Compound & System & Functional & Remark & Effective migration barrier over 10 Å, measured from the lowest site [eV] \\
\hline
amorphous Na2Si2O5 with one added Mo atom & charge 0, mean over cells & DD-PBE0 on r2SCAN geometries & not checked against measurements; a learned potential made the glass; a lower path may be missing; a saddle is unconfirmed; an electronic state is unsure & 4.12 \\
an extra Ag atom in amorphous Si3N4 & charge +1, mean over cells & r2SCAN+rVV10 on r2SCAN geometries & not checked against measurements; a learned potential made the glass; a lower path may be missing; the guest binds to a flaw of the glass in some cells & 3.62 \\
amorphous TiO2 with one added Ir atom & charge +1, mean over cells & DD-PBE0 on r2SCAN geometries & not checked against measurements; a learned potential made the glass & 2.57 \\
an extra Ir atom in amorphous In2O3 & charge -1, mean over cells & r2SCAN+rVV10 on r2SCAN geometries & not checked against measurements; a learned potential made the glass; charge or spin leaves the guest in some cells; an electronic state is unsure; a lower path may be missing & 3.16 \\
an extra Sn atom in hydrogenated amorphous silicon carbide (SiC:H) with 42% H & charge 0, mean over cells & DFT-r2SCAN & not checked against measurements; the glass is a bond-switching model; a lower path may be missing & 2.77 \\
extra Ni atom in organosilicate glass (SiCOH) with one methyl group to each Si & charge 0, mean over cells & PBEsol on r2SCAN geometries & not checked against measurements; the glass is a bond-switching model & 1.05 \\
amorphous Sc2O3 with one added Co atom & charge 0, mean over cells & PBEsol on r2SCAN geometries & not checked against measurements; a learned potential made the glass; a lower path may be missing; an electronic state is unsure & 1.56 \\
amorphous Ta2O5 with one added Rh atom & charge 0, mean over cells & HSE06 on r2SCAN geometries & not checked against measurements; a learned potential made the glass & 1.17 \\
amorphous Si4O5N2 with one added Rh atom & charge 0, mean over cells & PBEsol on r2SCAN geometries & not checked against measurements; a learned potential made the glass & 2.59 \\
amorphous SrTiO3 with one added Rh atom & charge +1, mean over cells & DFT-r2SCAN & not checked against measurements; a learned potential made the glass & 2.56 \\
amorphous Ga2O3 with one added Ni atom & charge +2, mean over cells & r2SCAN+rVV10 on r2SCAN geometries & not checked against measurements; a learned potential made the glass & 2.61 \\
an extra W atom in amorphous LaAlO3 & charge +4, mean over cells & PBEsol on r2SCAN geometries & not checked against measurements; a learned potential made the glass; a lower path may be missing & 3.17 \\
amorphous InGaZnO4 with one added Sn atom & charge +4, mean over cells & HSE06 on r2SCAN geometries & not checked against measurements; a learned potential made the glass; a lower path may be missing & 3.42 \\
amorphous Y2O3 with one added Ir atom & charge 0, mean over cells & r2SCAN+rVV10 on r2SCAN geometries & not checked against measurements; a learned potential made the glass & 3.07 \\
amorphous TiSi2O6 with one added Ni atom & charge 0, mean over cells & DFT-r2SCAN & not checked against measurements; a learned potential made the glass; an electronic state is unsure & 1.49 \\
an extra Mo atom in amorphous Ge2As3Se5 & charge 0, mean over cells & DD-PBE0 on r2SCAN geometries & not checked against measurements; a learned potential made the glass; charge or spin leaves the guest in some cells; the guest binds to a flaw of the glass in some cells; a lower path may be missing; a saddle is unconfirmed & 2.44 \\
amorphous Al3O3N with one added Ni atom & charge +1, mean over cells & HSE06 on r2SCAN geometries & not checked against measurements; a learned potential made the glass; a lower path may be missing; the glass settles at the lowest site, which raises the barrier & 2.05 \\
an extra Sb atom in amorphous SiBCN with 8% H & charge 0, mean over cells & r2SCAN+rVV10 on r2SCAN geometries & not checked against measurements; the glass is a bond-switching model; charge or spin leaves the guest in some cells; the guest binds to a flaw of the glass in some cells; may be too low, as a lower state was found & 2.56 \\
amorphous Ta2O5 with one added Ge atom & charge +4, mean over cells & DFT-r2SCAN & not checked against measurements; a learned potential made the glass; a lower path may be missing & 2.81 \\
an extra Rh atom in amorphous TiO2 & charge +3, mean over cells & DD-PBE0 on r2SCAN geometries & not checked against measurements; a learned potential made the glass & 3.30 \\
interstitial W impurity in hydrogenated silicon carbonitride dielectric (amorphous SiCN:H, [H] = 39 at.%) & charge 0, mean over cells & DD-PBE0 on r2SCAN geometries & not checked against measurements; the glass is a bond-switching model; an electronic state is unsure; a saddle is unconfirmed; a lower path may be missing & 6.87 \\
an extra Ir atom in densified amorphous SiO2 & charge 0, mean over cells & HSE06 on r2SCAN geometries & not checked against measurements; the glass is a bond-switching model & 2.00 \\
extra cobalt atom in amorphous SiOₓ where x = 1.75 & charge +1, mean over cells & DFT-r2SCAN & not checked against measurements; the glass is a bond-switching model & 0.80 \\
an extra Ni atom in amorphous InGaZnO4 & charge +3, mean over cells & DD-PBE0 on r2SCAN geometries & not checked against measurements; a learned potential made the glass; an electronic state is unsure; charge or spin leaves the guest in some cells & 2.88 \\
amorphous Si4O5N2 with one added Co atom & charge +1, mean over cells & PBEsol on r2SCAN geometries & not checked against measurements; a learned potential made the glass & 1.81 \\
amorphous ZrSiO4 with one added Rh atom & charge +1, mean over cells & DD-PBE0 on r2SCAN geometries & not checked against measurements; a learned potential made the glass; an electronic state is unsure & 1.87 \\
Co interstitial defect in hydrogenated amorphous silicon nitride with excess Si (SiN:H, 13 at.% H) & charge +1, mean over cells & HSE06 on r2SCAN geometries & not checked against measurements; the glass is a bond-switching model; an electronic state is unsure & 2.11 \\
amorphous Al3O3N with one added Ga atom & charge +1, mean over cells & DD-PBE0 on r2SCAN geometries & not checked against measurements; a learned potential made the glass; a lower path may be missing & 2.88 \\
interstitial Sc impurity in hydrogenated silicon nitride dielectric (amorphous SiN:H, [H] = 20 at.%) & charge +1, mean over cells & PBEsol on r2SCAN geometries & not checked against measurements; the glass is a bond-switching model; a lower path may be missing; the guest binds to a flaw of the glass in some cells & 3.40 \\
an extra Ag atom in silicon-rich hydrogenated amorphous silicon nitride (SiN:H) with 13% H & charge +1, mean over cells & PBEsol on r2SCAN geometries & not checked against measurements; the glass is a bond-switching model; a lower path may be missing & 1.60 \\
an extra W atom in amorphous HfO2 & charge +5, mean over cells & DD-PBE0 on r2SCAN geometries & not checked against measurements; a learned potential made the glass; a saddle is unconfirmed; a lower path may be missing & 6.94 \\
amorphous HfO2 with one added Pd atom & charge 0, mean over cells & DFT-r2SCAN & not checked against measurements; a learned potential made the glass; may be too low, as a lower state was found & 2.43 \\